Computed values

the aqueous cleavage of the In-N bond of InCl2(H2O)-NHIn(OH)2(H2O) (a cluster model of InN) by OH⁻ (3 further explicit waters, etchant at 1 mol/L, hydrolysis) was studied in ωB97M-V/C-PCM//B3LYP-D4 (remark: this method missed its lab check; the metal has fewer neighbors than in many solids, so may react far more easily than its film; the metal may hold too few waters; ωB97M-V's barriers on metals are below measured ones; forms with a further bridge, which can be much lower, were left out), where its Gibbs energy barrier at 25 °C (largest rise from the reactants or any minimum reached first) equals 59.1 kJ/mol and its log10 of the Eyring rate per bond in s⁻¹ (25 °C, 1 mol/L of etchant) equals 2.4. Within binary-encounter-Bethe (BEB) theory on G0W0 levels//ωB97X-D3(BJ), gaseous Si(OH)2(OEt) (name: ethoxodihydroxosilicon) (remark: not checked against measurements) is found to have an electron-impact ionization rate coefficient (Maxwellian electrons, kT = 2 eV) of 3.2e-16 m³/s, an electron-impact ionization rate coefficient (Maxwellian electrons, kT = 3 eV) of 2.5e-15 m³/s, an electron-impact ionization rate coefficient (Maxwellian electrons, kT = 5 eV) of 1.7e-14 m³/s and an electron-impact ionization rate coefficient (Maxwellian electrons, kT = 10 eV) of 9.1e-14 m³/s. Within HSE06 ΔSCF on r²SCAN+rVV10 geometries, an F atom (in F5W; bonded to W, and to Hf of the surface) of reacted WF6 (split into F5H2NW (with NH2 from the slab, on Hf and O) and F (on Hf)) on aminated m-HfO2(001) with 3.8 bridging NH2/nm² and 3.8 bridging OH/nm² (coverage 0.95 per nm²) (remark: its lab check passed, but had no case like this; the surface is metastable, as it has a lower form; other products may be lower) is found to have a core-level F 1s binding energy (from the vacuum level of the adsorbate-free surface, calibrated to one measured line) of 689.26 eV. One impact of a neutral 15 eV Ar atom on bare a-InGaZnO4 surface (incident along the normal, aimed at a point 0.1 Å from the middle of the widest gap between the top atoms, on a line that passes 1.13 Å from O 1.8 Å below the top and 1.83 Å from Zn 2.4 Å below the top, slab at 0 K, at the moment of the greatest force on the projectile) was studied in r²SCAN+rVV10 on r²SCAN geometries (remark: not checked against measurements; one trajectory, not a mean; a learned potential made the glass), where its potential energy (relative to the slab at rest and the projectile far away) equals 3.46 eV. Within r²SCAN molecular dynamics, the recoil ejection of H from the surface of 4H SiC (0001) slab with one H on every top Si atom (kick along the outward normal to the H atom, which has 1 H-Si bond to the surface and is outermost, 0.98 nm² cell at 0 K, one trajectory after a recoil of 4.075 eV) is found to have a magnetic moment within the H's atomic spheres (at 2.04 fs) of 0.00 μB, a magnetic moment within the H's atomic spheres (at 4.68 fs) of 0.00 μB, a magnetic moment within the H's atomic spheres (at 8.7 fs) of 0.31 μB and a magnetic moment within the H's atomic spheres (at 13.47 fs) of 0.35 μB. Within LC-ωPBE-D3(BJ)/SMD//B3LYP-D4, the aqueous cleavage of the Si-N bond of Si(NH2)(OH)2-N(SiH3)2 (a cluster model of silicon nitride) by HF with HCl (3 further explicit waters, etchant at 1 mol/L, its parts already together, associative path) (remark: this method missed its lab check; probably overstates the barrier, as another protonated group would leave first; ωB97M-V's Si-N barriers are far below those from measured etch rates) is found to have a Gibbs energy barrier at 25 °C (largest rise from the reactants or any minimum reached first) of 20.6 kJ/mol and a log10 of the Eyring rate per bond in s⁻¹ (25 °C, 1 mol/L of preassociated etchant) of 9.2. Cl interstitial in an amorphous Ga-Zn mixed oxide (Ga:Zn = 1:1 by moles of metal) (Fermi level at the conduction band minimum, against ½Cl2) was studied in HISS (remark: a learned potential made the glass; not checked against measurements), where its standard deviation over sites of the formation energy (charge -1) equals 0.61 eV. Within PBEsol on rescaled r²SCAN geometries, B hopping between interstitial positions in AlTa2C [P63/mmc] (at rest B takes a site of C and pushes that atom out) (remark: not checked against measurements; the lowest interstitial has a host atom off its site, which may take a high barrier to reach; in the undisturbed crystal it would dissolve less, bind to vacancies more strongly and perhaps move faster; reaching this path from the most stable site may cost more) is found to have a migration barrier for diffusion in three dimensions (without zero-point energy) of 4.05 eV and a migration barrier for diffusion in three dimensions (with zero-point energy from r2SCAN) of 4.02 eV.